When cubic antiperovskite AgMn3N is calculated with r2SCAN, the spectral reflectance R(λ) at 450 nm is 48 %, the spectral reflectance R(λ) at 550 nm is 45 %, the spectral reflectance R(λ) at 633 nm is 47 % and the spectral reflectance R(λ) at 650 nm is 47 %.
When Na3CmF8 [I4/mmm] is calculated with r2SCAN, the spectral reflectance R(λ) at 450 nm is 9 %, the spectral reflectance R(λ) at 550 nm is 8 %, the spectral reflectance R(λ) at 633 nm is 6 % and the spectral reflectance R(λ) at 650 nm is 5 %.
When Ga2Ba3Si2 [Immm] is calculated with r2SCAN, the spectral reflectance R(λ) at 450 nm is 45 %, the spectral reflectance R(λ) at 550 nm is 39 %, the spectral reflectance R(λ) at 633 nm is 42 % and the spectral reflectance R(λ) at 650 nm is 42 %.
We ran r2SCAN+rVV10 on Y3La5As8 [R-3m] and found that its spectral reflectance R(λ) at 450 nm is 34 %, its spectral reflectance R(λ) at 550 nm is 33 %, its spectral reflectance R(λ) at 633 nm is 35 % and its spectral reflectance R(λ) at 650 nm is 35 %.
We ran r2SCAN on NbZr3C4 [Cmmm] and found that its spectral reflectance R(λ) at 450 nm is 41 %, its spectral reflectance R(λ) at 550 nm is 41 %, its spectral reflectance R(λ) at 633 nm is 40 % and its spectral reflectance R(λ) at 650 nm is 39 %.
We ran r2SCAN on AlCrW2 [Immm] and found that its spectral reflectance R(λ) at 450 nm is 56 %, its spectral reflectance R(λ) at 550 nm is 56 %, its spectral reflectance R(λ) at 633 nm is 56 % and its spectral reflectance R(λ) at 650 nm is 56 %.
When Sn2In2La [Cmcm] is calculated with r2SCAN, the spectral reflectance R(λ) at 450 nm is 70 %, the spectral reflectance R(λ) at 550 nm is 71 %, the spectral reflectance R(λ) at 633 nm is 74 % and the spectral reflectance R(λ) at 650 nm is 75 %.
We ran r2SCAN on Sc2BaAs2O [P4/mmm] and found that its spectral reflectance R(λ) at 450 nm is 34 %, its spectral reflectance R(λ) at 550 nm is 29 %, its spectral reflectance R(λ) at 633 nm is 28 % and its spectral reflectance R(λ) at 650 nm is 29 %.